First-principles data

clean Si(001)-(2×1) apart from the reaction site, reaction BH* → B* + H* (decomposition of an adsorbed fragment; the group's H moves to a surface Si atom that is two bonds from its site) bridging the two atoms of one dimer (Si and Si), 2.36 nm² cell by rev-vdW-DF2//r²SCAN+rVV10 (remark: not checked against measurements) -> ΔE_rxn 0.66 eV
reaction Ru(CH2CHCHCH2)(PhEt)* → Ru(CH2CHCHCH)(PhEt)* + H* on Ru(10-11), PhEt: ethylbenzene by r²SCAN+rVV10//rev-vdW-DF2 (remark: this method puts whole depositions too far uphill) -> energy of reaction with all species adsorbed separately -0.11 eV
non-crystalline SiO₂ with 4.1 surface OH groups per square nanometer, reaction O-H* + Ru(chd)(CO)3 → O-Ru(CO)3(chd·H)* (Ru(chd)(CO)3 = tricarbonyl(1,3-cyclohexadiene)ruthenium), 1.45 nm² cell by r²SCAN+rVV10 (remark: not checked against measurements; one patch of a glass that a learned potential made; the slab has a lower form) -> ΔEr for forming the adsorbed products from the non-interacting reactants -0.69 eV
cyclo[CCCH(O)CHCHCH]* → CHCHCHCCCHO* on Ir(211) by r²SCAN+rVV10//rev-vdW-DF2 (remark: not checked against measurements) -> energy of reaction with all species adsorbed separately -0.30 eV
reaction Mo(CH2CHCH2)Cp(CO)* → MoCp(CO)* + CH2CHCH2* on Mo(321) by optB88-vdW//rev-vdW-DF2 (remark: this method puts whole depositions too far uphill) -> energy of reaction with all species adsorbed separately -0.86 eV
non-crystalline HfO₂ with 6.7 surface OH groups per square nanometer, reaction O-[C3H9Si]* + Hf(NMe2)4 → O-Hf(NMe2)3* + [C3H9Si]NMe2 (Hf(NMe2)4 = tetrakis(dimethylamido)hafnium) at a full inhibitor layer of chlorotrimethylsilane (bound by SiMe3Cl + H* → SiC3H9* + HCl; 2.5 per nm²), 1.19 nm² cell by ωB97M-V//r²SCAN+rVV10 (remark: not checked against measurements; one patch of a glass that a learned potential made; other bonds change too) -> ΔEr for forming the adsorbed products from the non-interacting reactants -0.48 eV, net reaction energy with reactants and products at infinite separation -0.19 eV
Si₃₂P₄O₇₄ supercell representing PSG with Si/P = 8, reaction Si-O + H2 → Si-H + H-O of one molecule with one Si-O bond, at one 1.63 Å bond picked for a low transition state, with the attacked Si bonded to 4 O, and the leaving O to 2 Si at an angle of 127° to the bond by PBE0-D3(BJ) on r²SCAN+rVV10 geometries (remark: the same calculation in r2SCAN+rVV10 missed its lab check on reaction energies; the glass is a bond-switching model) -> reaction energy relative to the gas-phase molecule and the pristine glass (negative = exothermic) 0.84 eV
cleavage of fluorine from surface-bound SiFI₂, with SiI₂ and F both staying adsorbed, on C54-TiSi₂(111) terminated by silicon by rev-vdW-DF2 (remark: not checked against measurements) -> energy of reaction with all species adsorbed separately 0.25 eV
elementary step cyclo[CCCHCHCHCH]_ads → cyclo[CCCCHCHCH]_ads + H_ads at the Al-terminated RuAl(100) surface by r²SCAN+rVV10//rev-vdW-DF2 (remark: not checked against measurements) -> energy of reaction with all species adsorbed separately 0.70 eV
(111) face of germanium capped with chlorine atoms, reaction SiH3(g) + Cl* → SiH3Cl(g) (abstraction by a radical) at a surface Ge atom, 1.25 nm² cell by HSE06-D3(BJ)//r²SCAN+rVV10 (remark: not checked against measurements; its electronic state is in doubt) -> E_rxn with the gaseous product still adsorbed, relative to the separated reactants -1.45 eV, energy of desorption of the gaseous product 0.40 eV
Zn(C₂H₅)(hfac)* dissociation to Zn(C₂H₅)* + hfac* on the (111) face of rhodium, hfac: hexafluoroacetylacetonate by RPBE//rev-vdW-DF2 (remark: this method puts whole depositions too far uphill) -> energy of reaction with all species adsorbed separately -0.22 eV
clean tungsten (110) surface, reaction Al(iBu)3 → Al(iBu)2* + iBu* (Al(iBu)3 = triisobutylaluminium), 1.48 nm² cell by optB88-vdW//r²SCAN+rVV10 (remark: not checked against measurements) -> ΔEr for forming the adsorbed products from the non-interacting reactants -3.11 eV
otherwise clean silicon (001)-2×1 surface with one germanium atom just beneath the site, reaction SiH2Cl* → SiH2* + Cl* (decomposition of an adsorbed fragment; the group's Cl moves to a surface Si atom that is three or more bonds from its site, and its Si atom bonds to a surface Si atom that is two bonds from its site) at the two atoms of one dimer (Si-SiH2Cl and Si-Cl), 2.36 nm² cell by RPBE//r²SCAN+rVV10 (remark: not checked against measurements; a state with two lone dangling bonds may have a lower, spin-polarized form) -> ΔE_rxn -0.34 eV
AlHCl* → AlH* + Cl* on Al/Ni-terminated NiAl(110) by RPBE//rev-vdW-DF2 (remark: this method puts whole depositions too far uphill) -> energy of reaction with all species adsorbed separately 0.85 eV
β-Si3N4(0001) with 6.0 OH and 6.0 NH per nm², reaction O-[C3H9Si]* + Hf(NMe2)4 → O-Hf(NMe2)3* + [C3H9Si]NMe2 (Hf(NMe2)4 = tetrakis(dimethylamido)hafnium) at a full inhibitor layer of (dimethylamino)trimethylsilane (bound by SiMe3(NMe2) + H* → SiC3H9* + C2H7N; 2.0 per nm²), less one molecule per cell,, 1.50 nm² cell by optB88-vdW//r²SCAN+rVV10 (remark: not checked against measurements; the separated products may be too high; the slab has a lower form) -> net reaction energy with reactants and products at infinite separation -0.71 eV
the reaction AlBr3* → AlBr2* + Br* on Al/Sc-terminated Al3Sc(111) by r²SCAN+rVV10//rev-vdW-DF2 (remark: this method puts whole depositions too far uphill) -> energy of reaction with all species adsorbed separately -0.23 eV
bare Co(0001), reaction Hf(NMe2)4 → Hf(NMe2)3* + NMe2* (Hf(NMe2)4 = tetrakis(dimethylamido)hafnium) at a full inhibitor layer of (dimethylamino)trimethylsilane (bound by SiMe3(NMe2) → SiC5H14N* + ½ H2; 2.0 per nm²), less one molecule per cell,, 1.47 nm² cell by r²SCAN+rVV10 (remark: not checked against measurements; the inhibitors move aside, over an unknown barrier) -> ΔEr for forming the adsorbed products from the non-interacting reactants -1.91 eV
reaction H2* + I* → HI* + H* on Si-terminated hexagonal MoSi2(10-11) by optB88-vdW//rev-vdW-DF2 (remark: not checked against measurements; the surface itself rearranges) -> energy of reaction with all species adsorbed separately 0.86 eV